Calculated properties

Task: estimate the HSE06 result for the Sn–vacancy complex (SnSi–VSi) in diamond cubic Si (charge -1, spin 1/2, about C2h symmetry, nucleus: Si with 3 Si at 2.34 to 2.40 Å and 1 Sn at 2.84 Å, with the most spin, mean of 4 alike) (remark: sensitive to the k-mesh; the isotropic part lacks core polarization).
Answer: Fermi-contact hyperfine coupling a for silicon-29 -149 MHz and axial component b of the ²⁹Si hyperfine tensor (A∥ = a + 2b) -19.6 MHz